1. orthorhombic La2CdO4 [Cmce]: WC CBM effective mass 0.44 m_e